Computed values

Neutral antisite aluminum on the tungsten sublattice in Al3Ru4W (I4/mmm, No. 139) (32-atom cell) was studied in r2SCAN+D3(BJ), where its electronic density of states near the Fermi level (within about 0.4 eV) equals 0.448 states/eV per atom.
MgGeF4 (P1) was studied in HSEsol, where its calculated direct band gap equals 5.751 eV.